Within DFT-r2SCAN, Sb_Si in the vicinity of the SiO₂/Si₃N₄ heterointerface (at a depth of 1.3 Å in amorphous SiO₂ from interface 2, with 1 N and 3 O nearest neighbors) (remark: one site in one model; the same calculation in HSE06 missed its lab check) is found to have a Fermi level above the amorphous Si₃N₄ VBM at which charge states 0 and -1 have equal formation energy of 0.46 eV.